Simulation summary

Compound; Method; Remark; Result
Pb monomer on monolayer WSe2; transition-state theory on PBEsol with r2SCAN+rVV10's prefactor; the same calculation in r2SCAN+rVV10 missed its lab check on barriers; "adatom hop rate per path along the easy diffusion direction at 25 °C 2e+08 s⁻¹; adatom hop rate per path along the easy diffusion direction at 100 °C 8.8e+08 s⁻¹; adatom hop rate per path along the easy diffusion direction at 250 °C 4.9e+09 s⁻¹; adatom hop rate per path along the easy diffusion direction at 400 °C 1.3e+10 s⁻¹"
single Ta adatom on clean ZrN(100); transition-state theory on r2SCAN+rVV10; "this method missed its lab check on barriers; a lower route may have been missed; the program warned about an electronic state"; "adatom hop rate per path along the easy diffusion direction at 25 °C 3.9e-12 s⁻¹; adatom hop rate per path along the easy diffusion direction at 100 °C 2.3e-07 s⁻¹; adatom hop rate per path along the easy diffusion direction at 250 °C 0.063 s⁻¹; adatom hop rate per path along the easy diffusion direction at 400 °C 64 s⁻¹"
a single Ta adatom on Mo(110) under 3% of biaxial compression; transition-state theory on RPBE with r2SCAN+rVV10's prefactor; not checked against measurements; "adatom hop rate per path along the easy diffusion direction at 25 °C 10000 s⁻¹; adatom hop rate per path along the easy diffusion direction at 100 °C 440000 s⁻¹; adatom hop rate per path along the easy diffusion direction at 250 °C 3.3e+07 s⁻¹; adatom hop rate per path along the easy diffusion direction at 400 °C 3.5e+08 s⁻¹"
a single N adatom on bare NiAl(110); transition-state theory on RPBE with r2SCAN+rVV10's prefactor; the same calculation in r2SCAN+rVV10 missed its lab check on barriers; "adatom hop rate per path along the easy diffusion direction at 25 °C 7.7e-09 s⁻¹; adatom hop rate per path along the easy diffusion direction at 100 °C 0.00013 s⁻¹; adatom hop rate per path along the easy diffusion direction at 250 °C 8.5 s⁻¹; adatom hop rate per path along the easy diffusion direction at 400 °C 4000 s⁻¹"
single adatom of Co on the Cu(111) substrate capped with one pseudomorphic Ir layer; transition-state theory on r2SCAN+rVV10; "not checked against measurements; probably depends on the cell's size; the added element's arrangement is assumed; the prefactor is assumed, and may be tenfold off"; "adatom hop rate per path along the easy diffusion direction at 25 °C 1.8e+08 s⁻¹; adatom hop rate per path along the easy diffusion direction at 100 °C 1.9e+09 s⁻¹; adatom hop rate per path along the easy diffusion direction at 250 °C 2.9e+10 s⁻¹; adatom hop rate per path along the easy diffusion direction at 400 °C 1.4e+11 s⁻¹"
single Sn adatom on the Os(0001) surface; transition-state theory on RPBE with r2SCAN+rVV10's prefactor; the same calculation in r2SCAN+rVV10 missed its lab check on barriers; "adatom hop rate per path along the easy diffusion direction at 25 °C 3.2e+10 s⁻¹; adatom hop rate per path along the easy diffusion direction at 100 °C 6.9e+10 s⁻¹"
single Si adatom on the Al(111) surface; transition-state theory on RPBE; "the same calculation in r2SCAN+rVV10 missed its lab check on barriers; the prefactor is assumed, and may be tenfold off; only a scale, as the barrier is under 3 kT"; "adatom hop rate per path along the easy diffusion direction at 25 °C 7.3e+11 s⁻¹; adatom hop rate per path along the easy diffusion direction at 100 °C 1.4e+12 s⁻¹; adatom hop rate per path along the easy diffusion direction at 250 °C 3.2e+12 s⁻¹; adatom hop rate per path along the easy diffusion direction at 400 °C 5.4e+12 s⁻¹"
W adatom on pseudomorphic 2 ML Cu/Ru(0001); transition-state theory on r2SCAN+rVV10; "not checked against measurements; the adatom is metastable, as it's lower once it enters or rearranges the surface; it's partly embedded in the top layer; functionals disagree on its spin; the added element's arrangement is assumed; the prefactor is assumed, and may be tenfold off"; "adatom hop rate per path along the easy diffusion direction at 25 °C 7.8e+06 s⁻¹; adatom hop rate per path along the easy diffusion direction at 100 °C 1.5e+08 s⁻¹; adatom hop rate per path along the easy diffusion direction at 250 °C 4.7e+09 s⁻¹; adatom hop rate per path along the easy diffusion direction at 400 °C 3.4e+10 s⁻¹"
single Bi adatom on bare CoSi2(111), ending in a Si-Co-Si trilayer; transition-state theory on rev-vdW-DF2 with r2SCAN+rVV10's prefactor; the same calculation in r2SCAN+rVV10 missed its lab check on barriers; "adatom hop rate per path along the easy diffusion direction at 25 °C 230 s⁻¹; adatom hop rate per path along the easy diffusion direction at 100 °C 22000 s⁻¹; adatom hop rate per path along the easy diffusion direction at 250 °C 3.9e+06 s⁻¹; adatom hop rate per path along the easy diffusion direction at 400 °C 6.9e+07 s⁻¹"
single V adatom on clean MgO(100); transition-state theory on HSE06//r2SCAN+rVV10 with r2SCAN+rVV10's prefactor; "the same calculation in r2SCAN+rVV10 missed its lab check on barriers; functionals disagree on its spin"; "adatom hop rate per path along the easy diffusion direction at 25 °C 38000 s⁻¹; adatom hop rate per path along the easy diffusion direction at 100 °C 1.3e+06 s⁻¹; adatom hop rate per path along the easy diffusion direction at 250 °C 7.1e+07 s⁻¹; adatom hop rate per path along the easy diffusion direction at 400 °C 6.6e+08 s⁻¹"
a single Ti adatom on Ir(111) under 3% of biaxial tension; transition-state theory on PBEsol with r2SCAN+rVV10's prefactor; not checked against measurements; "adatom hop rate per path along the easy diffusion direction at 25 °C 79000 s⁻¹; adatom hop rate per path along the easy diffusion direction at 100 °C 2.7e+06 s⁻¹; adatom hop rate per path along the easy diffusion direction at 250 °C 1.6e+08 s⁻¹; adatom hop rate per path along the easy diffusion direction at 400 °C 1.5e+09 s⁻¹"
a single Ir adatom on Ag(111) under 3% of biaxial tension; transition-state theory on r2SCAN+rVV10; "not checked against measurements; functionals disagree on its spin; only a scale, as the barrier is under 3 kT"; "adatom hop rate per path along the easy diffusion direction at 25 °C 5.4e+11 s⁻¹; adatom hop rate per path along the easy diffusion direction at 100 °C 6.8e+11 s⁻¹; adatom hop rate per path along the easy diffusion direction at 250 °C 8.9e+11 s⁻¹; adatom hop rate per path along the easy diffusion direction at 400 °C 1e+12 s⁻¹"
single S adatom on the Rh(111) surface; transition-state theory on r2SCAN+rVV10 with PBEsol's prefactor; "this method missed its lab check on barriers; the slab's magnetism may be an artefact"; "adatom hop rate per path along the easy diffusion direction at 25 °C 20000 s⁻¹; adatom hop rate per path along the easy diffusion direction at 100 °C 1e+06 s⁻¹; adatom hop rate per path along the easy diffusion direction at 250 °C 8.8e+07 s⁻¹; adatom hop rate per path along the easy diffusion direction at 400 °C 1.1e+09 s⁻¹"